## Nb4InC2P (P-6m2), (11-20) surface, 8.0 Å film
HSE06 results
DOS within ~0.2 eV of EF: 0.449 states/eV per atom

## (1 1 0) MgPtPdAl surface (No. 216), 4.4 Å thin film
r2SCAN+SOC results
DOS within ~0.2 eV of EF: 0.421 states/eV per atom

## (1 1 0) WRu2Si surface (No. 123), 6.0 Å thin film
r2SCAN+SOC results
DOS within ~0.2 eV of EF: 0.680 states/eV per atom

## Y4Al2O (I4/mmm)
HSE06 results
DOS within ~0.2 eV of EF: 0.263 states/eV per atom

## (1 1 1) Y2Ni6B surface (No. 225), 17.8 Å thin film
HSE06 results
remark: doubtful: the average over energy may be far from the value at the Fermi level itself, and can even change the other way
DOS within ~0.2 eV of EF: 0.417 states/eV per atom

## Ru2ZnO6 (P42/mnm), (001) surface, 9.1 Å film
HSE06 results
DOS within ~0.2 eV of EF: 0.094 states/eV per atom

## (11-20) SrCa2Zn2Ga2 surface (No. 166), 9.0 Å thin film
r2SCAN results
DOS within ~0.2 eV of EF: 0.368 states/eV per atom

## ScV2 (I4/mmm), (100) surface, 7.9 Å film
HSE06 results
DOS within ~0.2 eV of EF: 0.693 states/eV per atom

## Mn4GeS8, (001) thin film, roughly 14 angstroms thick, using the ordered phase's crystallographic axes
PBEsol results
DOS within ~0.2 eV of EF: 0.410 states/eV per atom
DOS spin polarization near EF: 55.31 %
maximum atom-resolved spin moment: 1.375 Bohr magnetons

## NiCuSb2 (P-3m1)
r2SCAN results
DOS within ~0.2 eV of EF: 0.357 states/eV per atom
average band velocity magnitude at EF: 7.717 10⁵ m/s

## (10-10) W5Mo3 surface (No. 155), 4.1 Å thin film
optB88-vdW results
DOS within ~0.2 eV of EF: 1.056 states/eV per atom

## Sc3Ir2In3, (10-10) thin film, thickness ≈ 13 Å, indices referred to the ordered cell, Mg substituted for the outermost Sc
PBEsol results
DOS within ~0.2 eV of EF: 0.654 states/eV per atom

## (11-20) TiNb2Ru3 surface (No. 164), 4.4 Å thin film
HSE06 results
DOS within ~0.2 eV of EF: 0.638 states/eV per atom

## InAuCuBi (No. 156)
rev-vdW-DF2 results
DOS within ~0.2 eV of EF: 0.337 states/eV per atom
average band velocity magnitude at EF: 10.38 10⁵ m/s

## Ga3NPSb (No. 8)
HSE06 results
DOS within ~0.2 eV of EF: 0.059 states/eV per atom

## SrCaAu2Zn2 (P-3m1)
HSE12s results
DOS within ~0.2 eV of EF: 0.469 states/eV per atom

## (10-10) Ti2Al surface (No. 189), 8.7 Å thin film
r2SCAN results
DOS within ~0.2 eV of EF: 0.761 states/eV per atom

## (1 0 0) Fe4Co3 surface (No. 139), 7.0 Å thin film
HSE06 results
remark: doubtful: the cells may be in different spin or electronic states, so their differences needn't come from the stated change
DOS within ~0.2 eV of EF: 0.274 states/eV per atom
DOS spin polarization near EF: -9.00 %
maximum atom-resolved spin moment: 3.437 Bohr magnetons

## Ta3Mo2 (I4/mmm), (110) surface, 9.1 Å film
r2SCAN results
DOS within ~0.2 eV of EF: 0.796 states/eV per atom

## (1 1 0) Y3Rh2In surface (No. 123), 4.8 Å thin film
LDA results
remark: doubtful
DOS within ~0.2 eV of EF: 0.701 states/eV per atom

## Mn3Sb, (111) thin film, ~9 Å thick, outermost Mn replaced by Ni
HSE06 results
DOS within ~0.2 eV of EF: 0.262 states/eV per atom
DOS spin polarization near EF: -17.16 %
maximum atom-resolved spin moment: 3.747 Bohr magnetons

## SrAuBi (No. 216)
HSE06 results
DOS within ~0.2 eV of EF: 0.033 states/eV per atom

## (1 1 0) SrMg2Y surface (No. 123), 11.1 Å thin film
HSE06 results
DOS within ~0.2 eV of EF: 0.772 states/eV per atom

## YScPt2 (No. 225)
PBEsol results
DOS within ~0.2 eV of EF: 0.614 states/eV per atom
average band velocity magnitude at EF: 6.746 10⁵ m/s
shear modulus (VRH average): 25.79 GPa
polycrystalline Young's modulus (Hill): 72.71 GPa
elastic modulus C11: 181.1 GPa
elastic modulus C12: 110.8 GPa